First-principles data

Within DFT-LDA, monoclinic CrAlTi₃N₅ (#8) is found to have a density of states within about 0.4 eV of the Fermi level of 0.403 states/eV per atom, a spin polarisation near the Fermi level of -1.05 % and a largest spin moment on one atom of 1.577 μB. Within vdW-DF-cx, rhombohedral Sn₃CuAu₂ (#167) is found to have a density of states within about 0.4 eV of the Fermi level of 0.350 states/eV per atom. The point defect As_P (site 3 of 3) in tetragonal Cu₆Sr₂P₅ (#139) (x_As = 20%) was studied in DFT-LDA, where its density of states within about 0.4 eV of the Fermi level equals 0.248 states/eV per atom. Within optB88-vdW, the point defect Sbᵢ (q = 0) in hexagonal PtBaSb (#187) (calculated in a cell of 24 atoms) is found to have a density of states within about 0.4 eV of the Fermi level of 0.420 states/eV per atom. Within r²SCAN, NbWS2Se2 (P-6m2) is found to have a density of states within about 0.4 eV of the Fermi level of 0.369 states/eV per atom. The point defect Al_Nb in trigonal NbTaS₃Se (#156) (substitution level 1/4) was studied in r2SCAN+rVV10, where its density of states within about 0.4 eV of the Fermi level equals 0.493 states/eV per atom. Within RPBE, NbWO4 (Cmmm) is found to have a density of states within about 0.4 eV of the Fermi level of 0.431 states/eV per atom. cubic Ag₇Li (#225) was studied in r²SCAN, where its density of states within about 0.4 eV of the Fermi level equals 0.275 states/eV per atom. The point defect Bi_Se (next to 1 Sn and 2 Ti) in a sheet of SnTiSe₄ (x_Bi = 12.5%) was studied in RPBE+SOC, where its density of states within about 0.4 eV of the Fermi level equals 0.296 states/eV per atom. Within GGA-PBE, the point defect Sb_S in a sheet of Nb₂CS₂ (x_Sb = 25%) is found to have a density of states within about 0.4 eV of the Fermi level of 0.324 states/eV per atom. The point defect Rb_Ba in cubic PtBaP (#198) (substitution level 1/8) was studied in DFT-LDA, where its density of states within about 0.4 eV of the Fermi level equals 0.393 states/eV per atom. Within optB88-vdW, trigonal Ti₃TaSe₈ (#164) is found to have a density of states within about 0.4 eV of the Fermi level of 0.369 states/eV per atom.